DFT results

- 2D Al₂O₃ monolayer of the α-In₂Se₃ structure type, uniform polarization reversal at fixed lattice, starting with the fourfold metal below and sixfold above, s is the path length over all atoms: r2SCAN+rVV10 (remark: not checked against measurements) V(top vacuum) − V(bottom vacuum) at s = 1.89 Å 0.00 V